When the initial uptake of Mo(CO)6 after the inhibitor hexafluoroacetylacetone (enol) (100 Pa; a full layer wherever it stays) on uncovered W(110) vs. NH₂/NH-terminated amorphous Si₃N₄ (4.3 and 4.3 per nm² respectively) (P_prec = 10 Pa) is calculated with transition-state theory on optB88-vdW//r2SCAN+rVV10 (no better than guessing on published processes) (remark: r2SCAN+rVV10 missed its lab check on sticking probabilities; first steps on ideal surfaces, not a film's selectivity; one patch of a glass that a learned potential made; the limits are for a further step that takes 1 s or no time; the slab has a lower form; this approach missed its lab check on selectivity; uptake on W(110) is rough), the log10 uptake-rate ratio, W(110) over Si₃N₄, at 150 °C (lower bound) is 7.2, the log10 uptake-rate ratio, W(110) over Si₃N₄, at 250 °C (lower bound) is 5.4, the log10 uptake-rate ratio, W(110) over Si₃N₄, at 350 °C (lower bound) is 4.3, the upper end of the range of log10(rate on W(110) / rate on Si₃N₄) for uptake at 150 °C is 9.6, the upper end of the range of log10(rate on W(110) / rate on Si₃N₄) for uptake at 250 °C is 7.4 and the upper end of the range of log10(rate on W(110) / rate on Si₃N₄) for uptake at 350 °C is 5.9.